1. Ni substituting for Si at the asymmetric 104° grain boundary (2 -3 5)/(-1 0 -1) in MnP-type NiSi, lowest arrangement found, 1.58 antisite atoms per nm²: PBEsol + Landauer transport (remark: the same calculation in r2SCAN missed its lab check on pure metals' clean boundaries; may depend on the cell's size; may not be converged) specific resistance 1.87 fΩ m², mean electron reflection probability (incident from the (2 -3 5) grain) 51.2 %, mean electron reflection probability (incident from the (-1 0 -1) grain) 55.0 %, Landauer conductance per area 0.2847 ×10¹⁵ S/m²
2. the asymmetric 67° grain boundary (-4 7 -1)/(1 -6 13) in C11b WSi2: LAK + Landauer transport (remark: the same calculation in r2SCAN missed its lab check on pure metals' clean boundaries; sensitive to the cell, as the crystal has few channels) specific resistance 54.1 fΩ m², mean electron reflection probability (incident from the (-4 7 -1) grain) 87.5 %, mean electron reflection probability (incident from the (1 -6 13) grain) 89.0 %, Landauer conductance per area 0.01630 ×10¹⁵ S/m²